First-principles data

* decomposition of surface-bound CH2C(CH2)CHO to surface-bound CH2C(CH2)CO and hydrogen adatom on Ru(0001): r2SCAN+rVV10//rev-vdW-DF2 (remark: not checked against measurements) ΔE of reaction with adsorbates at infinite separation -0.25 eV